First-principles data

Calculations on a (0001) film of Pb (about 12 Å thick, with In for the outermost Pb) with PW91 yield a work function of 4.13 eV.